| Compound | Space group | Theory | Result |
|---|---|---|---|
| LaCuTeS | P2_1/c, No. 14 | DFT-HSE06 | calculated min. direct gap 1.06 eV; calculated band-gap energy (incl. SOC) 0.87 eV; calculated SOC-corrected minimum direct gap 0.87 eV |
| SrCuAuSi2 | I-4m2, No. 119 | DFT-r2SCAN | mean Bader atomic volume of strontium 17.3 Å^3; mean Bader atomic volume of copper 15.2 Å^3; mean Bader atomic volume of gold 23.7 Å^3; mean Bader atomic volume of silicon 18.3 Å^3 |